Calculated properties

Q: What does ωB97X-D3(BJ) give for the gas-phase proton-transfer reaction Ti(NH$_{2}$)Cl$_{3}$ + NH$_{3}$ → Ti(NH$_{2}$)$_{2}$Cl$_{2}$ + HCl?
A: The entropy of the singlet transition state relative to the separated reactants at 298 K and 1 bar is -161.2 J/(mol K) and the zero-point energy correction to the activation enthalpy from separated reactants (singlet pathway) is -6.2 kJ/mol.

Q: What does r2SCAN+rVV10//rev-vdW-DF2 give for CH$_{3}$CH$_{2}$OH* on p-cymene-precovered Ru(0001) (0.6 cymene/nm²) (1.59 nm² cell, cymene: p-cymene) (remark: the same calculation in rev-vdW-DF2 missed its lab check on clean surfaces; the clean surface's cell may differ in width)?
A: The adsorption energy difference from the bare surface (positive if weaker) is 0.12 eV.